DFT results

When InN (F-43m) is measured, a = 4.98 Å (cubic, 300 K). Calculations on InN (F-43m) with r2SCAN yield a unit-cell edge length a of 5.006 angstrom.
Calculations on a Nb-for-W substitution in WMoSe2Te2 (P3m1, No. 156) (1 in 4) with r2SCAN+D3(BJ) yield a unit-cell edge length a of 3.442 angstrom, a length of lattice vector c of 13.45 angstrom, an average nearest-neighbor distance at the 6-coordinate dopant site of 2.662 angstrom and a relative change in volume per atom of 0.472 %.
With PBE, we obtain for an O-for-N substitution (site 4 of 8) in GeSi2N4 (Pm, No. 6) (1 in 16) a unit-cell edge length a of 7.845 angstrom, a unit-cell edge length b of 2.981 angstrom, a length of lattice vector c of 7.963 angstrom, an average nearest-neighbor distance at the 3-coordinate dopant site of 1.874 angstrom and a relative change in volume per atom of 1.880 %.
With PBEsol, we obtain for a Ge-for-In substitution (next to 4 P) in In2Ga2P3As (R3m, No. 160) (1 in 8) a unit-cell edge length a of 4.037 angstrom, a length of lattice vector c of 39.51 angstrom, an average nearest-neighbor distance at the 4-coordinate dopant site of 2.398 angstrom and a relative change in volume per atom of -0.573 %.
Calculations on a Ge-for-Al substitution in wurtzite AlN (1 in 18) with r2SCAN yield a unit-cell edge length a of 3.112 angstrom, a length of lattice vector c of 5.034 angstrom, an average nearest-neighbor distance at the 4-coordinate dopant site of 2.037 angstrom and a relative change in volume per atom of 1.661 %.
Measurements on GaSe (R3m) find a = 3.74, c = 23.86 Å (hexagonal, c = 23.86 polytype). Measurements on GaSe (hexagonal, layered) find a density of 5.03 g/cm³. With PBE+D3(BJ), we obtain for gamma-GaSe a unit-cell edge length a of 3.780 angstrom, a length of lattice vector c of 23.80 angstrom, a mass density of 5.032 g/cm^3, a ⟨dNN⟩ of 2.467 angstrom and an average interlayer spacing of 7.933 angstrom.
Calculations on BiSb3Se2Te4 (Pm) with PBE yield a unit-cell edge length a of 7.395 angstrom, a unit-cell edge length b of 4.272 angstrom, a length of lattice vector c of 10.86 angstrom, a mass density of 6.141 g/cm^3, a ⟨dNN⟩ of 2.931 angstrom and an angle between the a and c axes of the conventional cell of 101.5 deg.
With r2SCAN, we obtain for Si3C (R-3m) a unit-cell edge length a of 3.430 angstrom and a length of lattice vector c of 34.90 angstrom.
With PBEsol, we obtain for In3TeSeS (P3m1, No. 156) a unit-cell edge length a of 4.149 angstrom, a length of lattice vector c of 10.15 angstrom, a mass density of 6.400 g/cm^3, a ⟨dNN⟩ of 2.867 angstrom and a shortest interatomic distance d_min of 2.788 angstrom.
Calculations on a Sb-for-Te substitution in Ga4TeSeS2 (P3m1, No. 156) (1 in 4) with PBE+D3(BJ) yield a unit-cell edge length a of 3.743 angstrom, a length of lattice vector c of 15.93 angstrom, an average nearest-neighbor distance at the 3-coordinate dopant site of 2.642 angstrom and a relative change in volume per atom of -0.828 %.
With PBE, we obtain for Rb4MoS4 (P-43m) a unit-cell edge length a of 6.761 angstrom, a mass density of 3.042 g/cm^3, a ⟨dNN⟩ of 2.791 angstrom and a mean nearest-neighbour (NN) separation for sulfur of 2.324 angstrom.
With PBEsol, we obtain for a Ga-for-Si substitution (site 1 of 2) in GeSi5N8 (I-4, No. 82) (1 in 10) a unit-cell edge length a of 6.554 angstrom, a length of lattice vector c of 6.573 angstrom, an average nearest-neighbor distance at the 4-coordinate dopant site of 1.900 angstrom and a relative change in volume per atom of 2.077 %.